Calculations on Hf$_3$ZrIn$_4$N$_8$ (space group #107) with DFT-HSE06 (remark: doubtful: it includes the strain energy of another functional's geometry) yield an energy of mixing from HfInN2 and ZrInN2 in the P4/nmm structure of -1.405 meV/atom.